First-principles data

Calculations on UCu2Tl2Se4 (C2/m, #12) with r2SCAN+rVV10 yield a computed minimum vertical gap between the valence and conduction bands of 0.37 eV and a computed Eg^SOC of 0.10 eV.

With r2SCAN, we obtain for HoNi2B2C (I4/mmm) an ε″ (interband, 0.5 eV) of 16, an ε″ (interband, 0.75 eV) of 22, an ε″ (interband, 1 eV) of 22, an ε″ (interband, 1.25 eV) of 18, an ε″ (interband, 1.5 eV) of 18 and an ε″ (interband, 2 eV) of 17.